DFT results

At the MACE-MPA-0 (machine-learned potential) level, Sr2PbHf3O9 (space group P4/mmm) (remark: without LO-TO splitting) shows a highest-frequency Γ mode without LO–TO splitting of 800 cm-1.